Within DFT (r2SCAN), orthorhombic SnZrO$_4$ (Pmmm, no. 47) is found to have a total magnetic moment per atom of 0.00 μB/atom.
Within hybrid DFT (HSE06), Cs6Ta5ReOCl2F32 (P1) is found to have a computed band gap of 2.95 eV.
tetragonal Be$_2$CuBS$_4$ (I$\bar{4}$, no. 82) was studied in r2SCAN+rVV10, where its total magnetic moment per atom equals 0.00 μB/atom.
Within r2SCAN+D4, trigonal Si$_6$As$_8$Se$_3$ (P31m, no. 157) is found to have a density of 3.93 g/cm³ and a decomposition energy ΔE$_d$ (compound minus competing phases) of 120 meV per atom.
tetragonal NiZnO$_2$ (P4/mmm, no. 123) was studied in r2SCAN+U, where its volume equals 9.4 Å³ per atom.
Within DFT (r2SCAN), double perovskite MoVSr$_2$O$_6$ is found to have a principal plasma energy ratio ħω_p,mid/ħω_p,max of 1, a solar-weighted absorptance of a planar surface of 44 %, a light transmittance τ$_v$ of a layer of thickness 200 nm under daylight illumination of 52 %, a Q$_{LSP}$ (−ε′/ε″) at 555 nm of 0.00 and an optical reflectivity at a wavelength of 555 nm of 1 %.
The (041) surface of VW (Cmmm) was studied in DFT-PBEsol, where its E$_{vac}$ − E$_F$ equals 4.04 eV.
Within DFT (r2SCAN), orthorhombic IrRe$_2$B$_6$ (Pmmn, no. 59) is found to have a volume of 9.2 Å³ per atom.
Within Boltzmann equation in r2SCAN, zinc-blende gallium antimonide (F$\bar{4}$3m, no. 216) (temperature: 300) is found to have an average lattice thermal conductivity at room temperature from the Boltzmann transport equation with r2SCAN of 37.89 W m-1 K-1, a lowest directional κ$_L$ at room temperature (r2SCAN, phonon BTE) of 37.89 W m-1 K-1, a r2SCAN Boltzmann-transport lattice thermal conductivity anisotropy (highest/lowest direction) at room temperature of 1.00, a r2SCAN BTE mode-averaged phonon linewidth normalized by frequency at room temperature of 0.49 % and an off-diagonal fraction κ$_{OD}$/κ$_L$ at room temperature (BTE, r2SCAN) of 0.44 %. Experiment gives it a thermal conductivity of 0.33 W/(cm K) (cubic, 300 K).
Within hybrid DFT (HSE06), tetragonal Zn$_2$GeSiN$_4$ (I$\bar{4}$, no. 82) is found to have a computed smallest valence-to-conduction band separation at the same k-point of 3.99 eV and a computed E$_{gap}$ with SO coupling of 3.97 eV.
Within Boltzmann equation in the hybrid HSE06, orthorhombic CdMg$_3$O$_4$ (Pmn2$_1$, no. 31) is found to have a relative weight of the Wigner coherence term in κ$_{lat}$ at room temperature (BTE with the HSE06 hybrid functional) of 1.36 %, a lattice thermal conductivity anisotropy ratio κ$_{max}$/κ$_{min}$ at room temperature (BTE, HSE06) of 1.26, a lowest directional lattice thermal conductivity at room temperature from the Boltzmann transport equation with HSE06 of 20.47 W m-1 K-1, a HSE06 mean relative line width of the phonon modes at room temperature from the Peierls-Boltzmann equation of 0.71 % and a directionally averaged HSE06 κ$_L$ at room temperature of 22.7 W m-1 K-1.
orthorhombic GeIrSe (Pbca, no. 61) was studied in r2SCAN+rVV10, where its E$_f$ equals -0.49 eV atom⁻¹.
Within DFT (r2SCAN), tetragonal Zr$_3$LiN$_4$ (I4/mmm, no. 139) is found to have a K$_0$ of 228 GPa.
The (110) face of orthorhombic AgKSe (Cmcm, no. 63) was studied in r2SCAN+rVV10, where its E$_{surf}$ equals 0.33 J m-2.
Within DFT (r2SCAN), Ga2OF4 (P-1) is found to have a K$_0$ of 98 GPa.
monoclinic Be$_2$LiNa$_3$F$_8$ (C2/c, no. 15) was studied in r2SCAN, harmonic, where its softest optical mode frequency at the Γ point (r2SCAN, negative for an unstable mode) equals 53 cm^-1, its r2SCAN wavenumber of the highest optical mode at Γ excluding the non-analytical term equals 929 cm^-1, its lowest cell-doubling phonon frequency (r2SCAN, negative if imaginary) equals 34 cm^-1, its most negative vibrational frequency with the r2SCAN meta-GGA (0 if all frequencies are real) equals 0 cm^-1, its ω$_{max}$ (r2SCAN) equals 966 cm^-1 and its ⟨ω$_{ph}$⟩ (r2SCAN) equals 336 cm^-1.